Computed values

When Ti8Co6PdPt in P2/m is calculated with SevenNet-l3i5 (machine-learned potential), the GH is 27.40 GPa, the polycrystalline Young's modulus (Hill) is 77.53 GPa, the Voigt-Reuss-Hill Poisson ratio ν_VRH is 0.415, the polycrystalline P-wave velocity is 4.930 km s⁻¹, the aggregate shear-wave velocity VS is 1.883 km s⁻¹ and the θD from elastic constants is 264.2 K. We ran EAM (force field) on Au9CuNi2 in Cmmm and found that its GH is 33.33 GPa, its polycrystalline Young's modulus (Hill) is 93.23 GPa, its Voigt-Reuss-Hill Poisson ratio ν_VRH is 0.399, its polycrystalline P-wave velocity is 3.374 km s⁻¹, its aggregate shear-wave velocity VS is 1.386 km s⁻¹ and its θD from elastic constants is 187.0 K.